## an isolated pair of neutral Te and Bi atoms, lowest electronic state found, relative to the separate atoms
scalar-relativistic CCSD(T) results
remark: not checked against measurements; lacks spin-orbit coupling, which matters here
potential energy of interaction with the atoms 2 Å apart: 4.207 eV
potential energy of interaction with the atoms 2.2 Å apart: -0.082 eV

## single gas-phase pair of neutral F and Lu atoms, lowest state found, E(AB) − E(A) − E(B)
scalar-relativistic CCSD(T) results
remark: not checked against measurements
potential energy of interaction with the atoms 0.2 Å apart: 10040.4 eV
potential energy of interaction with the atoms 0.25 Å apart: 6131.3 eV
potential energy of interaction with the atoms 0.3 Å apart: 3971.5 eV
potential energy of interaction with the atoms 0.35 Å apart: 2641.4 eV
potential energy of interaction with the atoms 0.4 Å apart: 1808.7 eV
potential energy of interaction with the atoms 0.45 Å apart: 1277.6 eV

## single gas-phase pair of neutral N and Pb atoms, lowest state found, E(AB) − E(A) − E(B)
scalar-relativistic Hartree-Fock results
remark: not checked against measurements; lacks spin-orbit coupling, which matters here
potential energy of interaction with the atoms 1.4 Å apart: 11.87 eV
potential energy of interaction with the atoms 1.5 Å apart: 7.180 eV
potential energy of interaction with the atoms 1.6 Å apart: 4.282 eV
potential energy of interaction with the atoms 1.8 Å apart: 1.523 eV
potential energy of interaction with the atoms 2 Å apart: 0.345 eV

## single gas-phase pair of neutral Ir and Pb atoms, lowest state found, E(AB) − E(A) − E(B)
scalar-relativistic Hartree-Fock results
remark: not checked against measurements; lacks spin-orbit coupling, which matters here
potential energy of interaction with the atoms 1.2 Å apart: 160.4 eV
potential energy of interaction with the atoms 1.3 Å apart: 106.1 eV
potential energy of interaction with the atoms 1.4 Å apart: 70.62 eV
potential energy of interaction with the atoms 1.5 Å apart: 46.41 eV
potential energy of interaction with the atoms 1.6 Å apart: 30.45 eV
potential energy of interaction with the atoms 1.8 Å apart: 12.71 eV

## an isolated pair of neutral Ne and Ni atoms, lowest electronic state found, relative to the separate atoms
scalar-relativistic MP2 results
remark: not checked against measurements
potential energy of interaction with the atoms 1 Å apart: 41.05 eV
potential energy of interaction with the atoms 1.1 Å apart: 24.85 eV
potential energy of interaction with the atoms 1.2 Å apart: 15.24 eV
potential energy of interaction with the atoms 1.3 Å apart: 9.727 eV
potential energy of interaction with the atoms 1.4 Å apart: 5.615 eV
potential energy of interaction with the atoms 1.5 Å apart: 3.565 eV

## single gas-phase pair of neutral K and In atoms, lowest state found, E(AB) − E(A) − E(B)
scalar-relativistic r²SCAN results
remark: not checked against measurements
potential energy of interaction with the atoms 2 Å apart: 4.139 eV
potential energy of interaction with the atoms 2.2 Å apart: 1.973 eV
potential energy of interaction with the atoms 2.4 Å apart: 0.809 eV
potential energy of interaction with the atoms 2.6 Å apart: 0.198 eV
potential energy of interaction with the atoms 2.8 Å apart: -0.184 eV
potential energy of interaction with the atoms 3 Å apart: -0.482 eV

## single gas-phase pair of neutral N and Cl atoms, lowest state found, E(AB) − E(A) − E(B)
scalar-relativistic ωB97M-V results
remark: not checked against measurements
potential energy of interaction with the atoms 1.4 Å apart: -2.099 eV

## single gas-phase pair of neutral Y and I atoms, lowest state found, E(AB) − E(A) − E(B)
scalar-relativistic PBE0 results
remark: not checked against measurements
potential energy of interaction with the atoms 2.4 Å apart: -2.976 eV

## single gas-phase pair of neutral Cl and Ge atoms, lowest state found, E(AB) − E(A) − E(B)
scalar-relativistic Hartree-Fock results
remark: not checked against measurements
potential energy of interaction with the atoms 1.1 Å apart: 60.02 eV
potential energy of interaction with the atoms 1.2 Å apart: 38.97 eV
potential energy of interaction with the atoms 1.3 Å apart: 24.44 eV
potential energy of interaction with the atoms 1.4 Å apart: 14.58 eV
potential energy of interaction with the atoms 1.5 Å apart: 8.005 eV
potential energy of interaction with the atoms 1.6 Å apart: 3.702 eV

## single gas-phase pair of neutral Al and Ba atoms, lowest state found, E(AB) − E(A) − E(B)
scalar-relativistic r²SCAN results
remark: not checked against measurements
potential energy of interaction with the atoms 2 Å apart: 3.541 eV
potential energy of interaction with the atoms 2.2 Å apart: 1.277 eV
potential energy of interaction with the atoms 2.4 Å apart: -0.064 eV
potential energy of interaction with the atoms 2.6 Å apart: -0.912 eV

## single gas-phase pair of neutral Ga and W atoms, lowest state found, E(AB) − E(A) − E(B)
scalar-relativistic LDA results
remark: not checked against measurements; lacks spin-orbit coupling, which matters here
potential energy of interaction with the atoms 1.6 Å apart: 9.513 eV
potential energy of interaction with the atoms 1.8 Å apart: 2.613 eV
potential energy of interaction with the atoms 2 Å apart: -0.659 eV
potential energy of interaction with the atoms 2.2 Å apart: -2.104 eV
potential energy of interaction with the atoms 2.4 Å apart: -2.784 eV

## single gas-phase pair of neutral Si and Xe atoms, lowest state found, E(AB) − E(A) − E(B)
scalar-relativistic Hartree-Fock results
remark: not checked against measurements
potential energy of interaction with the atoms 0.6 Å apart: 850.3 eV
potential energy of interaction with the atoms 0.7 Å apart: 521.5 eV
potential energy of interaction with the atoms 0.8 Å apart: 327.8 eV
potential energy of interaction with the atoms 0.9 Å apart: 216.1 eV
potential energy of interaction with the atoms 1 Å apart: 148.8 eV
potential energy of interaction with the atoms 1.1 Å apart: 105.4 eV